Computed values

| compound | space group | system | theory | result |
|---|---|---|---|---|
| MgZn5O6 | Cm | -1.5% biaxial strain in the (001) plane | PBE | d_max from O to its first coordination shell 2.010 angstrom; strain perpendicular to the (001) plane 1.659 % |
| BaTiO3 | Amm2, orthorhombic | uniaxial strain ε = +1.5% along [010] | PBEsol | d_max from O to its first coordination shell 1.979 angstrom; average Poisson strain -0.169 % |
| HfO2 | Pca21, orthorhombic | +0.75% equibiaxial strain in (001) | PBEsol | d_max from O to its first coordination shell 2.239 angstrom; strain perpendicular to the (001) plane -0.496 % |
| KNbO3 | Amm2 | +1% uniaxial strain along [100] | PBE | d_max from O to its first coordination shell 2.023 angstrom; average Poisson strain -0.410 % |
| y-Y2Si2O7 | - | uniaxial strain ε = -2% along [100] | PBEsol | d_max from O to its first coordination shell 1.688 angstrom; average Poisson strain 0.620 % |
| NaMnO2 | P-1 | -0.5% uniaxial strain along [001] | PBE | d_max from O to its first coordination shell 1.926 angstrom; average Poisson strain 0.116 % |
| GeSi2O6 | C222, orthorhombic | +1% equibiaxial strain in (100) | PBEsol | d_max from O to its first coordination shell 1.735 angstrom; strain perpendicular to the (100) plane -0.974 % |
| ZrO2 | Pca21, orthorhombic | -1% equibiaxial strain in (001) | PBEsol | d_max from O to its first coordination shell 2.235 angstrom; strain perpendicular to the (001) plane 0.690 % |
| La2Ti2O7 | Cmc21 | -2.4% uniaxial strain along [010] | PBEsol | d_max from O to its first coordination shell 1.986 angstrom; average Poisson strain 0.464 % |
| ZnSnO2 | Pm | -0.75% biaxial strain in the (001) plane | PBE | d_max from O to its first coordination shell 2.239 angstrom; strain perpendicular to the (001) plane 0.899 % |
| ZrSi2O6 | C222, orthorhombic | pressurized to 3 GPa | r²SCAN | d_max from O to its first coordination shell 1.609 angstrom; relative volume change -2.838 % |
| CaFeOS | Cmc21, orthorhombic | -1.5% equibiaxial strain in (001) | PBE | d_max from O to its first coordination shell 1.884 angstrom; strain perpendicular to the (001) plane 1.710 % |